Computed values

GeTeSe (space group No. 24) by r2SCAN+rVV10 => magnetic moment per atom 0.0 μB/atom
Ca3VN3 (space group No. 63) by HSE06 => theoretical E_g^dir 1.90 eV
RbTl2AlF6 (space group No. 71) by r2SCAN => crystallographic density D_x 5.86 g cm⁻³, E_coh 4.33 eV/atom
Ca4Cu3Zn5 (space group No. 6) by r2SCAN => theoretical E_g 0.0 eV
LiCoGe (space group No. 62) by r2SCAN => magnetic moment per atom 0.0 μB/atom
KCuSc2S4 (space group Cmcm) by r2SCAN+rVV10 (remark: the crystal is unstable) => energy change ΔE on losing sulfur as a solid 0.87 eV per S atom
BaMnSi (space group No. 129) by r2SCAN => modulus of elasticity in shear 22.8 GPa, elastic modulus 54 GPa
CoF3 (space group C2/c) by r2SCAN+U => maximum local magnetic moment 3.10 μ_B, magnetic energy difference ΔE = E_other − E_FM (lowest-energy other order) -129 meV per magnetic atom; vs experiment: CoF3 (rhombohedral VF3 type, R-3c): ordered moment 4.4 μB (for Co, neutron diffraction)
NiAu (space group P4/mmm) by PBEsol => crystallographic density D_x 15.54 g cm⁻³, density of states at the Fermi energy 1.53 per eV per atom
YCu5S4 (space group No. 2), NM calculation by PBE => ΔH_f -0.6 eV/atom
Ag3CuF6 (space group No. 87) by r2SCAN+rVV10 => maximum local magnetic moment 1.04 μ_B, μ_0M 0.00 T, magnetic energy difference ΔE = E_other − E_FM (lowest-energy other order) -31 meV per magnetic atom
Cu3MoO6 (space group No. 1) by HSE06 => theoretical E_g 2.8 eV